compound, space group, system, functional, surface energy σ [J/m²]
Dy2Ir2Sn (310) surface, #127, -, r²SCAN, 1.21
W3Al (221) surface, #223, -, r²SCAN, 3.39
Be2SnGeP4, I-4, (101) surface, r²SCAN, 1.05
ZrFe2Si2, I4/mmm, "(001) surface, no spin", r²SCAN, 2.00
FeCo6Al5 (131) surface, #65, -, r²SCAN, 2.55
Hf3Ag4Ga4 (001) surface, #71, -, r²SCAN, 1.39
Ir2NbAl (102) surface, #139, -, r²SCAN, 2.32
AcIr2Zn4 (201) surface, #136, -, r²SCAN, 1.28